{"formula": "HgI₂Br", "sg": "P1, #1", "xc": "rVV10", "E_f [eV atom⁻¹]": -0.58}
{"formula": "Nb₃Mo₅", "sg": "P4mm, #99", "xc": "DFT-HSE06", "remark": "doubtful: it includes the strain energy of another functional's geometry", "E_f [eV atom⁻¹]": -0.10}
{"formula": "CrNi₅", "sg": "F-43m, #216", "xc": "SevenNet-0 (machine-learned potential)", "remark": "not the ground state", "E_f [eV atom⁻¹]": 0.16}
{"formula": "ordered Mg₀.₅Hg₀.₅S", "sg": "I-42d, #122", "xc": "MACE-MPA-0 (machine-learned potential)", "E_f [eV atom⁻¹]": -0.77}
{"formula": "LuSbBr₆", "sg": "C2, #5", "xc": "MS-B86bl", "remark": "doubtful: it includes the strain energy of another functional's geometry", "E_f [eV atom⁻¹]": -1.21}
{"formula": "TiTaSi₂", "sg": "Pmc2₁, #26", "xc": "DFT-r2SCAN", "E_f [eV atom⁻¹]": -0.64}
{"formula": "Mg₂LiTlSe₄", "sg": "Cm, #8", "xc": "LDA+SOC", "remark": "doubtful: it includes the strain energy of another functional's geometry", "E_f [eV atom⁻¹]": -0.90}
{"formula": "TiPdAl₅", "sg": "P4/mmm, #123", "xc": "DFT-PBEsol", "E_f [eV atom⁻¹]": -0.45}
{"formula": "pyrite-type zinc peroxide", "xc": "r2SCAN+rVV10", "E_f [eV atom⁻¹]": -0.95, "measured": "formation enthalpy = -300 kJ/mol, or -1.04 eV/atom"}
{"formula": "KZrAsO5", "sg": "C2/c", "xc": "r2SCAN+rVV10", "E_f [eV atom⁻¹]": -2.50}
{"formula": "YNiSiN", "sg": "P4/nmm", "xc": "SevenNet-l3i5 (machine-learned potential)", "E_f [eV atom⁻¹]": -1.04}
{"formula": "ScAu₂AgGa₂", "sg": "P-3m1, #164", "xc": "TM", "remark": "doubtful: it includes the strain energy of another functional's geometry", "E_f [eV atom⁻¹]": -0.44}
{"formula": "Sc₂GeSe", "sg": "R-3m, #166", "xc": "DFT-PBEsol", "E_f [eV atom⁻¹]": -1.31}
{"formula": "ordered Sn₀.₃₇₅Si₀.₁₂₅Ge₀.₅", "sg": "R3m, #160", "xc": "DFT-PBEsol", "E_f [eV atom⁻¹]": 0.10}
{"formula": "TaTi₃C₂N₂", "sg": "P-6m2, #187", "xc": "RPA@r2SCAN", "E_f [eV atom⁻¹]": -1.13}
{"formula": "CaMgLi", "sg": "I4mm", "xc": "DFT (LDA)", "E_f [eV atom⁻¹]": -0.05}
{"formula": "ordered Sr₀.₅Ca₁.₅Ag₃Al", "sg": "R3m, #160", "xc": "N12", "E_f [eV atom⁻¹]": -0.22}
{"formula": "TiTaCSi", "sg": "Pmm2, #25", "xc": "r2SCAN+SOC", "remark": "doubtful: it includes the strain energy of another functional's geometry", "E_f [eV atom⁻¹]": -0.33}
{"formula": "InGaAlN₃", "sg": "P3m1, #156", "xc": "N12", "E_f [eV atom⁻¹]": -0.40}
{"formula": "BaCaZnIn", "sg": "F-43m", "xc": "optB88-vdW", "E_f [eV atom⁻¹]": -0.37}
{"formula": "ordered Ba₀.₂₅Sr₀.₅Ca₀.₂₅S", "sg": "Cmmm, #65", "xc": "DFT-r2SCAN", "E_f [eV atom⁻¹]": -2.45}
{"formula": "Ca₆Se₃S₂", "sg": "C2/m, #12", "xc": "DFT-HSE06", "E_f [eV atom⁻¹]": -2.01}
{"formula": "InGa₂Al₃As₆", "sg": "P3m1, #156", "xc": "DFT-HSE06", "remark": "doubtful: the cell isn't fully relaxed", "E_f [eV atom⁻¹]": -0.52}
{"formula": "ordered Mg₀.₅Cd₀.₅PtIn", "sg": "P-4m2, #115", "xc": "DFT (LDA)", "remark": "doubtful: it includes the strain energy of another functional's geometry", "E_f [eV atom⁻¹]": -0.47}
{"formula": "MoPtZn", "sg": "P4mm, #99", "xc": "DFT-PBEsol", "E_f [eV atom⁻¹]": -0.22}
{"formula": "Rh3Cu", "sg": "P4/mmm", "xc": "TPSS", "E_f [eV atom⁻¹]": 0.04}
{"formula": "Z phase (NbCrN)", "xc": "MACE-MPA-0 (machine-learned potential)", "E_f [eV atom⁻¹]": -0.76}
{"formula": "Li₂ThGeSe₂S₂", "sg": "P2/m, #10", "xc": "DFT-PBEsol", "E_f [eV atom⁻¹]": -1.20}
{"formula": "AsNbO₄", "sg": "Cmc2₁, #36", "xc": "DFT-PBEsol", "E_f [eV atom⁻¹]": -2.01}
{"formula": "TiRuAl₄", "sg": "Amm2, #38", "xc": "r2SCAN+rVV10", "E_f [eV atom⁻¹]": -0.48}
{"formula": "Y₂MoO₂", "sg": "I4/mmm, #139", "xc": "DFT-r2SCAN", "remark": "not the ground state", "E_f [eV atom⁻¹]": -1.95}
{"formula": "Sr2AuAs", "sg": "Fm-3m", "xc": "DFT-r2SCAN", "E_f [eV atom⁻¹]": -1.12}